First-principles data

[transition-state theory on rev-vdW-DF2//r²SCAN+rVV10] bare tungsten(110), reaction MoCl5 → MoCl4* + Cl* at a full inhibitor layer of tris(dimethylamino)(methyl)silane (bound by SiMe(NMe2)3 → SiC5H15N2* + C2H6N*; 1.3 per nm²), less one molecule per cell,, 1.48 nm² cell, gas at 10 Pa (remark: not checked against measurements; other bonds change too; with estimated vibrations): log kb (base 10, backward reaction, s⁻¹) at 400 °C = 7.4